Computed values

| formula | space group | case | functional | remark | mean electron effective mass [m_e] |
|---|---|---|---|---|---|
| SbPS4 (antimony thiophosphate) | C2221, No. 20 | - | TASK | - | 0.71 |
| Ag2AlGaSSe3 | P1, No. 1 | - | LDA | - | 0.11 |
| Zn3Si2GeP6 | C2, No. 5 | - | HSE06 | - | 0.22 |
| Nb3TeCl7 | P-3m1 | - | HISS | - | 4.20 |
| ordered Hf0.25Zr0.75S2 | R-3m, No. 166 | - | vdW-DF3-opt1 | - | 0.50 |
| Ag2InAsSe4 | Aem2 | - | HSE06 | - | 0.55 |
| CuBiSF2 | Cmcm, No. 63 | - | HSEsol | - | 0.50 |
| SrLa2SnO6 | P21/c, No. 14 | - | PBEsol | - | 0.51 |
| MgZn3S2Se2 | Pm, No. 6 | - | WC | - | 0.16 |
| Br4ICl3 | Imm2, No. 44 | - | r2SCAN+D3(BJ) | - | 1.54 |
| Cs4Ca2Cl4IBr3 | Amm2, No. 38 | - | HSE06 | - | 0.38 |
| Hg4Mg8TeS7Se4 | P3m1 | - | PBEsol | - | 0.10 |
| Sr2Zn3O5 | Immm, No. 71 | - | vdW-DF3-opt1 | - | 0.28 |
| H4NI | P4/nmm, No. 129 | freestanding sheet, 2 layers | BEEF-vdW | - | 0.43 |
| BaSrLa2Cu2S6 | Amm2 | - | PBEsol | - | 0.74 |
| Fe2Si7GeAs3P5 | P1, No. 1 | - | r2SCAN | doubtful | 0.59 |
| W2Mo2S2Te5Se | Cm | - | rev-vdW-DF2 | - | 0.62 |
| Sr2ZrPbO6 | R3, No. 146 | - | HSE06 | - | 0.46 |
| AgAlSiSe4 | I-4 | - | PBEsol | - | 0.20 |
| CsRbPdS2 | Imm2, No. 44 | - | PBEsol | - | 1.03 |
| InRhBr6 | C2 | sheet, 1 layer | r2SCAN+rVV10 | - | 3.01 |
| InSbSe3 | Cmc21, No. 36 | freestanding sheet, 1 layer | HISS | - | 0.26 |
| Al2Ga4Te3S3 | Cm | - | SCAN+rVV10 | - | 0.30 |
| AuBO2 | C2/c, No. 15 | - | N12 | - | 0.82 |